Calculated properties

a single Ni adatom on Ir(111) under 1.5% of biaxial compression / transition-state theory on PBEsol with r²SCAN+rVV10's prefactor (remark: not checked against measurements) / site-to-site jump frequency per path along the easiest direction at 25 °C: 7.3e+08 s⁻¹ / site-to-site jump frequency per path along the easiest direction at 100 °C: 3.8e+09 s⁻¹ / site-to-site jump frequency per path along the easiest direction at 250 °C: 2.5e+10 s⁻¹ / site-to-site jump frequency per path along the easiest direction at 400 °C: 7.2e+10 s⁻¹
isolated Co adatom on Cu(111) covered with 0.25 ML of Cl / transition-state theory on PBEsol (remark: not checked against measurements; the added element's arrangement is assumed; the prefactor is assumed, and may be tenfold off) / site-to-site jump frequency per path along the easiest direction at 25 °C: 1.1e+09 s⁻¹ / site-to-site jump frequency per path along the easiest direction at 100 °C: 7.8e+09 s⁻¹ / site-to-site jump frequency per path along the easiest direction at 250 °C: 7.9e+10 s⁻¹ / site-to-site jump frequency per path along the easiest direction at 400 °C: 3.1e+11 s⁻¹
a single Hf adatom on Au(111) / transition-state theory on PBEsol with r²SCAN+rVV10's prefactor (remark: the same calculation in r2SCAN+rVV10 missed its lab check on barriers; the adatom is metastable, as it's lower once it enters or rearranges the surface; only a scale, as the barrier is under 3 kT) / site-to-site jump frequency per path along the easiest direction at 250 °C: 3e+11 s⁻¹ / site-to-site jump frequency per path along the easiest direction at 400 °C: 4.9e+11 s⁻¹
single Mo adatom on the Al(111) surface whose outermost layer is one-quarter Ag / transition-state theory on r²SCAN+rVV10 (remark: not checked against measurements; the adatom is metastable, as it's lower once it enters or rearranges the surface; functionals disagree on its spin; the added element's arrangement is assumed) / site-to-site jump frequency per path along the easiest direction at 25 °C: 290000 s⁻¹ / site-to-site jump frequency per path along the easiest direction at 100 °C: 7.9e+06 s⁻¹ / site-to-site jump frequency per path along the easiest direction at 250 °C: 3.4e+08 s⁻¹ / site-to-site jump frequency per path along the easiest direction at 400 °C: 2.7e+09 s⁻¹